HSE06 gives Pt on Si's site next to Zn on Si's site in diamond cubic Si (Fd-3m) (charge -1, spin 1/2, about Cs symmetry, nucleus: Si with 1 Pt at 2.32 Å and 3 Si at 2.35 to 2.39 Å, 2.32 Å from the atom with the most spin, mean of 2 alike) (remark: sensitive to the k-mesh) a net spin on the atom (in its Voronoi cell) of 0.060 electrons, a net s spin on the atom (in its PAW sphere) of 0.003 electrons, a net p spin on the atom (in its PAW sphere) of 0.014 electrons and a net d spin on the atom (in its PAW sphere) of 0.004 electrons.
DD-PBE0 on HSE06 geometries predicts that the Li–La complex (Li_i–La_Hf) in monoclinic hafnia (#14) (charge +2, spin 1, about C1 symmetry, nucleus: La with 7 O at 2.29 to 2.44 Å, part of the defect, 2.38 Å from the atom with the most spin) has a net spin on the atom (in its Voronoi cell) of 0.038 electrons.
HSE06 predicts that a C vacancy defect adjacent to a substitutional vanadium impurity at the Si site in 4H-silicon carbide (4H polytype, charge -2, spin 1/2, on the hexagonal site of C and the quasi-cubic site of Si, about Cs symmetry, nucleus: Si with 4 C at 1.84 to 1.92 Å, 3.26 Å from the atom with the most spin, mean of 2 alike) has a net spin on the atom (in its Voronoi cell) of 0.007 electrons, a net s spin on the atom (in its PAW sphere) of 0.002 electrons, a net p spin on the atom (in its PAW sphere) of 0.002 electrons and a net d spin on the atom (in its PAW sphere) of 0.001 electrons.
HSE06 predicts that the Si–N complex (Si_La–N_O) in A-type lanthana (charge +1, spin 1/2, on the O site with 6 La at a mean 2.73 Å, about Cs symmetry, nucleus: La with 6 O at 2.35 to 2.88 Å and 1 N at 2.75 Å, 2.75 Å from the atom with the most spin, mean of 2 alike) (remark: this charge is never the stable one) has a net spin on the atom (in its Voronoi cell) of -0.003 electrons and a net d spin on the atom (in its PAW sphere) of -0.002 electrons.
PBEsol on HSE06 geometries predicts that the Na–C complex (Na_i–C_O) in α-quartz silica (#154) (charge 0, spin 1/2, about C1 symmetry, nucleus: Si with 3 O at 1.61 to 1.62 Å and 1 C at 1.82 Å, 1.82 Å from the atom with the most spin) has a net spin on the atom (in its Voronoi cell) of 0.015 electrons.
r2SCAN on HSE06 geometries predicts that Si on In's site next to interstitial H in zinc-blende InP (F-43m) (charge +1, spin 1/2, about C3v symmetry, nucleus: P with 1 H at 1.58 Å and 3 In at 2.55 Å, with the most spin) (remark: this charge is never the stable one) has a net spin on the atom (in its Voronoi cell) of 0.301 electrons.
r2SCAN on HSE06 geometries gives the Ti–La complex (Ti_Hf–La_Zr) in HZO (#7) (polar orthorhombic phase, Hf and Zr in alternate (001) planes, charge -2, spin 1/2, about C1 symmetry, nucleus: Zr with 7 O at 2.05 to 2.26 Å, 3.47 Å from the atom with the most spin) a net spin on the atom (in its Voronoi cell) of 0.001 electrons.
DD-PBE0 on HSE06 geometries gives Mg on Al's site next to S on N's site in wurtzite AlN (P63mc) (charge +1, spin 1/2, about Cs symmetry, nucleus: S with 3 Al at 2.19 to 2.22 Å and 1 Mg at 2.35 Å, part of the defect, 3.16 Å from the atom with the most spin) a net spin on the atom (in its Voronoi cell) of 0.052 electrons.
DD-PBE0 on HSE06 geometries gives the Bi–vacancy pair (E center) (Vac_Ge–Bi_Ge) in diamond-cubic germanium (#227) (at the measured lattice, charge 0, spin 1/2, about Cs symmetry, nucleus: Ge with 3 Ge at 2.46 to 2.49 Å, 3.59 Å from the atom with the most spin) (remark: probably depends on the cell's size; sensitive to the k-mesh) a net spin on the atom (in its Voronoi cell) of 0.001 electrons.
HSE06 gives Hf on Si's site next to O on N's site in β-Si3N4 (P63/m) (charge 0, spin 1/2, on the N site with 3 Si at a mean 1.73 Å, about Cs symmetry, nucleus: Si with 4 N at 1.73 to 1.74 Å, 4.64 Å from the atom with the most spin) (remark: this charge is never the stable one) a net spin on the atom (in its Voronoi cell) of 0.013 electrons, a net s spin on the atom (in its PAW sphere) of 0.005 electrons, a net p spin on the atom (in its PAW sphere) of 0.007 electrons and a net d spin on the atom (in its PAW sphere) of 0.001 electrons.
PBEsol on HSE06 geometries gives Ir on Ti's site in rutile TiO2 (P42/mnm) (charge +2, spin 3/2, about D2h symmetry, nucleus: Ir with 6 O at 1.89 to 1.94 Å, part of the defect and with the most spin) a net spin on the atom (in its Voronoi cell) of 1.351 electrons.
DD-PBE0 on HSE06 geometries predicts that Zr on Y's site next to interstitial H in cubic Y2O3 (Ia-3) (charge -1, spin 1/2, on the Y site with 6 O at a mean 2.28 Å, about C1 symmetry, nucleus: Y with 6 O at 2.25 to 2.35 Å, 3.78 Å from the atom with the most spin) has a net spin on the atom (in its Voronoi cell) of 0.063 electrons.
HSE06 predicts that the P–Mn complex (P_N–Mn_Ga) in wurtzite gallium nitride (#186) (charge 0, spin 2, about C3v symmetry, nucleus: P with 1 Mn at 2.24 Å and 3 Ga at 2.24 Å, part of the defect, 2.24 Å from the atom with the most spin) has a net spin on the atom (in its Voronoi cell) of -0.185 electrons, a net s spin on the atom (in its PAW sphere) of -0.015 electrons, a net p spin on the atom (in its PAW sphere) of -0.133 electrons and a net d spin on the atom (in its PAW sphere) of 0.014 electrons.
HSE06 predicts that a substitutional Os impurity at the In site (Os_In) in bixbyite indium(III) oxide (#206) (charge +2, spin 3/2, on the In site with 6 O at a mean 2.18 Å, about S6 symmetry, nucleus: Os with 6 O at 1.97 to 1.98 Å, part of the defect and with the most spin) has a net spin on the atom (in its Voronoi cell) of 2.131 electrons, a net s spin on the atom (in its PAW sphere) of 0.127 electrons, a net p spin on the atom (in its PAW sphere) of 0.017 electrons, a net d spin on the atom (in its PAW sphere) of 2.142 electrons and a net f spin on the atom (in its PAW sphere) of -0.020 electrons.
PBEsol on HSE06 geometries predicts that Y on Si's site in zinc-blende SiGe (F-43m) (an ordered alloy, charge 0, spin 1/2, about Cs symmetry, nucleus: Si with 4 Ge at 2.39 to 2.40 Å, 5.5 Å from the atom with the most spin, mean of 3 alike) (remark: sensitive to the k-mesh) has a net spin on the atom (in its Voronoi cell) of 0.018 electrons.
PBEsol on HSE06 geometries predicts that the F–Ga complex (F_i–Ga_Zr) in monoclinic zirconium dioxide (charge -1, spin 1/2, about C1 symmetry, nucleus: F with 3 Zr at 2.15 to 2.68 Å and 3 O at 2.38 to 2.45 Å, part of the defect, 2.38 Å from the atom with the most spin) (remark: this charge is never the stable one) has a net spin on the atom (in its Voronoi cell) of 0.002 electrons.
DD-PBE0 on HSE06 geometries predicts that the Hf–F complex (Hf_Ge–F_O) in α-quartz germania (charge 0, spin 1/2, about C1 symmetry, nucleus: Ge with 3 O at 1.75 to 1.77 Å, with the most spin) (remark: this charge is never the stable one) has a net spin on the atom (in its Voronoi cell) of 0.479 electrons.
r2SCAN on HSE06 geometries gives Al on Si's site next to a vacancy of O in HfSiO4 (I41/amd) (charge 0, spin 1/2, about Cs symmetry, nucleus: Hf with 8 O at 2.11 to 2.28 Å, 3.63 Å from the atom with the most spin) a net spin on the atom (in its Voronoi cell) of 0.007 electrons.
r2SCAN on HSE06 geometries predicts that the O–Be complex (O_C–Be_C) in diamond (carbon) (charge -1, spin 1/2, about Cs symmetry, nucleus: O with 2 C at 1.45 Å and 1 Be at 1.62 Å, part of the defect, 2.07 Å from the atom with the most spin) has a net spin on the atom (in its Voronoi cell) of 0.094 electrons.
DD-PBE0 on HSE06 geometries predicts that Li on Ga's site in zinc-blende GaP (F-43m) (charge -1, spin 1/2, about C3v symmetry, nucleus: Ga with 4 P at 2.33 to 2.38 Å, 6.01 Å from the atom with the most spin, mean of 3 alike) has a net spin on the atom (in its Voronoi cell) of 0.009 electrons.
HSE06 predicts that Pd on Ti's site in tetragonal SrTiO3 (I4/mcm) (charge -2, spin 1, about Ci symmetry, nucleus: Ti with 6 O at 1.80 to 2.02 Å, 3.89 Å from the atom with the most spin, mean of 2 alike) (remark: some of the distortion may be the host's own) has a net spin on the atom (in its Voronoi cell) of 0.026 electrons, a net s spin on the atom (in its PAW sphere) of 0.002 electrons, a net p spin on the atom (in its PAW sphere) of 0.003 electrons and a net d spin on the atom (in its PAW sphere) of 0.027 electrons.
PBEsol on HSE06 geometries gives Be on Ga's site next to a vacancy of As in zinc-blende GaAs (F-43m) (charge -1, spin 1/2, about Cs symmetry, nucleus: Ga with 3 As at 2.49 Å, with the most spin) (remark: this charge is never the stable one) a net spin on the atom (in its Voronoi cell) of 0.334 electrons.